{"compound": "amorphous InGaZnO4 (cooled at 270 K/ps)", "system": "O atom (neighbours Zn at 1.94 Å (which has 4 O), Ga at 1.95 Å (5 O), In at 2.15 Å (6 O), In at 2.24 Å (6 O)), defect-free, quenched sample 3, 1 eV broadening, energy scale calibrated to ZnO's measured peak", "method": "r²SCAN with a full core hole", "remark": "not checked against measurements; a learned potential made the glass", "absolute height of the 1st of 4 peaks in the oxygen K-edge absorption spectrum [Mb]": 0.95, "X-ray absorption cross-section σ at the 2nd of 4 O K-edge peaks [Mb]": 0.90, "O K-edge XAS peak height (absolute cross section, 3rd of 4 peaks) [Mb]": 0.72, "σ_peak (O K-edge, peak 4 of 4) [Mb]": 0.49}